Simulation summary

At the r2SCAN level, Ho2O2Se (P-3m1) (at 300 K) shows a cubic forces at classical thermal displacements percent of harmonic of 14, a four phonon percent of heat carrying phonons scattering of 6 and a tunnelling percent of conductivity of 1.

According to HSE06 with spin–orbit coupling, monoclinic BaBiO3 (C2/m) has a undoped carriers of each sign (600 K) of 2.4e+17 per cm³ and a undoped carriers of each sign (900 K) of 3e+18 per cm³.

According to r²SCAN and r²SCAN+rVV10, Mg3TeSe2 (Cc) has a largest Pockels coefficient of 0.54 pm/V, a largest n3r of 5.28 pm/V and a largest n3r over the permittivity along the field of 0.76 pm/V.

At the r2SCAN level, ZrF4 (C2/c) shows an electron Frohlich coupling of 4.93, an electron polaron binding of 356 meV, an electron polaron mass of 5.2 m_e, a hole Frohlich coupling of 9.22 and a mean longitudinal polar phonon of 67 meV.

At the r²SCAN+rVV10 and r²SCAN level, AgSbO(SeO3)2 (Cmcm) shows a strongest infrared line of 724 cm-1, a strongest infrared line's intensity of 1968 km/mol, a total infrared intensity of 7625 km/mol and a highest polar longitudinal frequency of 879 cm-1.

At the r²SCAN+rVV10 level, Na3Y2ScSe6 (C2/m) (at 300 K) shows a median speed (heat carriers along the worst direction) of 1.0 km/s and a median lifetime (heat carriers along the worst direction) of 9.2 ps.

At the r²SCAN with spin–orbit coupling level, electron transport in MoO2F2 (Pmc21) shows a Seebeck coefficient at 600 K (doping 1e+18 per cm³) of -678 μV/K, a Seebeck coefficient at 600 K (doping 1e+19 per cm³) of -479 μV/K, a Seebeck coefficient at 600 K (doping 1e+20 per cm³) of -281 μV/K and a Seebeck coefficient at 600 K (doping 1e+21 per cm³) of -87 μV/K.

At the r2SCAN level, BaBiAlO4 (P21/m) shows a highest polar longitudinal frequency of 827 cm-1.